HSEsol run on orthorhombic Cs10BiAsS8Cl4 (No. 44) finished: calculated E_gap with SO coupling = 2.44 eV, density ρ = 3.50 g/cm³, formation energy ΔEcp relative to the most competing phases = 75 meV/atom
r2SCANh run on Ga16Al15BAs32 (I-42m) finished: calculated E_gap with SO coupling = 1.85 eV, density ρ = 4.56 g/cm³, formation energy ΔEcp relative to the most competing phases = 20 meV/atom
r2SCANh run on orthorhombic Ga15Mo8BO48 (No. 42) finished: calculated E_gap with SO coupling = 1.95 eV, density ρ = 5.87 g/cm³, formation energy ΔEcp relative to the most competing phases = 115 meV/atom
r2SCANh run on tetragonal YIn23Al8P32 (No. 111) finished: calculated E_gap with SO coupling = 2.23 eV, density ρ = 4.20 g/cm³, formation energy ΔEcp relative to the most competing phases = 37 meV/atom
r2SCANh run on tetragonal Ag16Cu8SbP7S32 (No. 82) finished: calculated E_gap with SO coupling = 1.91 eV, density ρ = 4.61 g/cm³, formation energy ΔEcp relative to the most competing phases = 10 meV/atom
r2SCANh run on Al31Ge16BS16 (P2) finished: calculated E_gap with SO coupling = 1.89 eV, density ρ = 3.05 g/cm³, formation energy ΔEcp relative to the most competing phases = 75 meV/atom
HSEsol run on Mg16TiSn15As16P16 (C2) finished: calculated E_gap with SO coupling = 1.70 eV, density ρ = 3.97 g/cm³, formation energy ΔEcp relative to the most competing phases = 40 meV/atom
r2SCANh run on monoclinic Zn16HfTi7O32 (No. 5) finished: calculated E_gap with SO coupling = 3.84 eV, density ρ = 5.68 g/cm³, formation energy ΔEcp relative to the most competing phases = 20 meV/atom